Crystal & Symmetry & System & Theory & Remark & Result & observed \\
\hline
As$_4$Hg$_2$PbSn & I$\bar{4}$2m & - & LDA & - & lowest zone-centre optic mode frequency (negative when imaginary) 20.97 1/cm & - \\
Cl$_6$CsSb & R$\bar{3}$ & - & PBEsol & - & lowest zone-centre optic mode frequency (negative when imaginary) 33.80 1/cm; mean electronic dielectric constant ε$_∞$ 3.142; static refractive index n(0) averaged over directions 1.772; n$_e$ − n$_o$ 0.039 & - \\
Al$_2$As$_5$GaIn$_2$ & I$\bar{4}$m2 & - & PET-MAD-S 1.6 (machine-learned potential) & - & lowest zone-centre optic mode frequency (negative when imaginary) 49.33 1/cm; average lattice thermal conductivity at 300 K 17.76 W/m·K; κ$_{lat}$ ⊥ c at 300 K 21.35 W/m·K; mean κ$_{lat}$ of the monoisotopic crystal at T = 300 K 17.81 W/m·K & - \\
TiSi2-type Ge$_2$Ti & - & -1% (001) biaxial strain & HSE06 & - & lowest zone-centre optic mode frequency (negative when imaginary) 100.5 1/cm & - \\
CaAuZn2Sn & I4mm & - & MACE-MPA-0 (machine-learned potential) & - & lowest zone-centre optic mode frequency (negative when imaginary) 44.41 1/cm & - \\
Al$_3$BP$_3$Sb & Pmm2 & - & LDA & - & lowest zone-centre optic mode frequency (negative when imaginary) 61.34 1/cm & - \\
Au2CdGeSe2S2 & P1 & - & MACE-MPA-0 (machine-learned potential) & - & lowest zone-centre optic mode frequency (negative when imaginary) 35.21 1/cm & - \\
SnGe & C2/m & - & PBEsol & metallic, and in good metals electrons carry most of the heat; the lattice part leaves out scattering by electrons, so may be too high & lowest zone-centre optic mode frequency (negative when imaginary) 40.16 1/cm; average lattice thermal conductivity at 300 K 15.99 W/m·K; mean κ$_{lat}$ of the monoisotopic crystal at T = 300 K 16.86 W/m·K & - \\
ZnPS3 & C2/m & - & PET-MAD-S 1.6+D3(BJ) (machine-learned potential) & - & lowest zone-centre optic mode frequency (negative when imaginary) 60.71 1/cm & - \\
BaGeF6 & Fm-3m & on the lattice of BaSnF6 & r2SCAN & - & lowest zone-centre optic mode frequency (negative when imaginary) 70.38 1/cm; mean electronic dielectric constant ε$_∞$ 1.727; static refractive index n(0) averaged over directions 1.314; n$_e$ − n$_o$ 0.000 & - \\
CdNa$_2$O$_4$Sn & I$\bar{4}$ & - & MACE-MPA-0 (machine-learned potential) & - & lowest zone-centre optic mode frequency (negative when imaginary) 113.3 1/cm & - \\
polar orthorhombic HfO$_2$ & Pca2$_1$ & +1% (100) biaxial strain & r2SCAN & - & lowest zone-centre optic mode frequency (negative when imaginary) 117.7 1/cm; average lattice thermal conductivity at 300 K 10.04 W/m·K; mean κ$_{lat}$ of the monoisotopic crystal at T = 300 K 10.06 W/m·K & unstrained HfO2 (phase not stated): thermal conductivity = 1.73 W/(m K) (ceramic) \\